First-principles data

crystal, space group, system, functional, result
trigonal hafnium titanium telluride Hf2TiTe6, P-3m1, "substitutional I impurity at the Te site (I(Te)) (site 1 of 3), sublattice concentration 1/24", r²SCAN, average DOS within approximately ±0.4 eV of the Fermi level 0.360 states/eV per atom
Cu2Sb2Se5, -, "neutral Se vacancy (V(Se)) (next to 2 Cu) in a sheet, 36-atom supercell", r²SCAN, average DOS within approximately ±0.4 eV of the Fermi level 0.471 states/eV per atom
δ-AuSn, P63/mmc, "Y substituting for Sn, 12.5% Y", HSE, average DOS within approximately ±0.4 eV of the Fermi level 0.319 states/eV per atom
Sc2InSe, P63/mmc, "Fe substituting for In, 1 in 8", r²SCAN, average DOS within approximately ±0.4 eV of the Fermi level 0.536 states/eV per atom; spin polarization near the Fermi level 1.20 %; net spin magnetisation per cell 0.329 μ_B; largest atomic spin magnetic moment 2.718 μ_B